Calculations on TiCpCl3 adsorbed on Si-terminated C54-TiSi2(111) precovered with 8.8 Si per nm² (1.36 nm² cell) with optB88-vdW//rev-vdW-DF2 (remark: the same calculation in rev-vdW-DF2 missed its lab check on clean surfaces) yield an adsorption energy (negative if bound) of -0.73 eV and a change in adsorption energy from the clean surface (positive if weaker) of -0.01 eV.

Calculations on SiH2Cl2 adsorbed on TiN(111), with a full layer of F in the places of the next N (coverage 1.08 per nm², intact) with vdW-DF2 (remark: not checked against measurements; an idealized termination) yield an adsorption energy (negative if bound) of -0.32 eV.